DFT results

r2SCAN on r2SCAN+rVV10 geometries run on pristine NiAl(110), surface Al atom (bonded to 6 Ni and 4 Al, and to N of the adsorbate; 0.1 Å above the adsorbate-free surface's top heavy atom) beside intact adsorbed NO, coverage 1.08 per nm² finished: ground-state Bader charge of Al = 1.74 e, final-state Bader charge of Al, including the core-hole charge = 0.56 e
r²SCAN run on sapphire (Al2O3), C-on-O substitution neighboring a C-on-O substitution, charge -2 finished: net Bader charge of one aluminum atom located 1.6 Å from the centre of the defect = 2.43 e, net Bader charge of one aluminum atom located 2.2 Å from the centre of the defect = 2.47 e, mean Bader charge on 2 Al atoms at 2.3 Å from the defect centre = 2.46 e, net Bader charge of one aluminum atom located 2.4 Å from the centre of the defect = 2.45 e, net Bader charge of one oxygen atom located 2.5 Å from the centre of the defect = -1.67 e, mean Bader charge on 3 O atoms at 2.6 Å from the defect centre = -1.69 e
r2SCAN on r2SCAN+rVV10 geometries run on bare RuAl(110), surface Al atom (bonded to 6 Ru and 4 Al, and to C of the adsorbate; level with the adsorbate-free surface's top heavy atom) beside intact adsorbed CH2, coverage 1.00 per nm² finished: ground-state Bader charge of Al = 1.92 e, final-state Bader charge of Al, including the core-hole charge = 0.63 e
r2SCAN on r2SCAN+rVV10 geometries run on bare AlN(10-10), surface Al atom (bonded to 3 N, and to C of the adsorbate; 0.2 Å above the adsorbate-free surface's top heavy atom) beside reacted SiHMe3 (split into C2H7Si (on Al and N) and CH3 (on Al)), coverage 1.08 per nm² (remark: other products may be lower) finished: ground-state Bader charge of Al = 2.37 e, final-state Bader charge of Al, including the core-hole charge = 2.57 e